Task: estimate the ωB97M(2)//PBE0-D3(BJ) result for the gas-phase reaction Nb(OEt)5 + H2O → Nb(OH)(OEt)4 + EtOH (remark: not checked against measurements).
Answer: reaction enthalpy at 298 K 11.7 kJ/mol

Q: What does r2SCAN-D4//ωB97X-D3(BJ) give for the gas-phase ligand exchange Ru(C2H5)Cp(CO)2 + AlH(CH3)2 → RuHCp(CO)2 + Al(C2H5)(CH3)2 (remark: not checked against measurements)?
A: The reaction enthalpy at 298 K is -57.6 kJ/mol.

Q: What does PW6B95-D3(BJ)//ωB97X-D3(BJ) give for the gas-phase reaction Hf(N(CH3)2)3Cp + cyclo[CH2SiH2CH2SiH2] → Hf(CH2SiH2CH2SiH2N(CH3)2)(N(CH3)2)2Cp (second reactant: a molecular model of a carbosilane ring of two Si; surface modeled: a low-k organosilicate) (remark: not checked against measurements)?
A: The reaction enthalpy at 298 K is -66.2 kJ/mol.

Q: What does ωB97M(2)//PBE0-D3(BJ) give for the gas-phase reaction Ag(OtBu) → Ag(OH) + Me2C=CH2 (remark: not checked against measurements)?
A: The reaction enthalpy at 298 K is 68.5 kJ/mol.

Task: estimate the ωB97M-V//PBE0-D3(BJ) result for the gas-phase reaction SiFI3 → SiFI + I2 (remark: not checked against measurements).
Answer: reaction enthalpy at 298 K 272.2 kJ/mol

Q: What does CCSD(T)//PBE0-D3(BJ) give for the gas-phase reaction Mo(NtBu)2Et2 → Mo(NtBu)2HEt + C2H4 (remark: not checked against measurements)?
A: The reaction enthalpy at 298 K is 103.6 kJ/mol.

Task: estimate the ωB97M(2)//PBE0-D3(BJ) result for the gas-phase reaction Ti(NiPr2)4 → Ti(NHiPr)(NiPr2)3 + propene (remark: not checked against measurements).
Answer: reaction enthalpy at 298 K 14.3 kJ/mol

Task: estimate the ωB97M(2)//PBE0-D3(BJ) result for the gas-phase reaction Ti(C5Me5)(OMe)3 + H2O → Ti(C5Me5)(OH)(OMe)2 + MeOH (remark: not checked against measurements).
Answer: reaction enthalpy at 298 K 11.4 kJ/mol

Q: What does r2SCAN-D4//PBE0-D3(BJ) give for the gas-phase reaction Co(CO)4 → Co(CO)3 + CO (remark: the same calculation in ωB97M-V missed its lab check)?
A: The reaction enthalpy at 298 K is 154.0 kJ/mol.

Q: What does ωB97M(2)//PBE0-D3(BJ) give for the gas-phase reaction Ir(iPr-amd)(C2H4)2 + NH3 → Ir(NH2)(C2H4)2 + HiPr-amd (iPr-amd: N,N'-diisopropylacetamidinato) (remark: not checked against measurements)?
A: The reaction enthalpy at 298 K is 155.4 kJ/mol.

Task: estimate the PBE0-D3(BJ) result for the gas-phase reaction WOF2 → WF2 + O (remark: not checked against measurements; spin-orbit coupling is treated only roughly; a ground state's spin is unsure).
Answer: reaction enthalpy at 298 K 726.2 kJ/mol and reaction entropy at 298 K and 1 bar 122 J/(mol K)

Task: estimate the RPBE//PBE0-D3(BJ) result for the gas-phase reaction cyclo[CH2CH2CH2CH2CHCH] → cyclo[CH2CH2CH2CHCHCH] + H (remark: not checked against measurements).
Answer: reaction enthalpy at 298 K 316.1 kJ/mol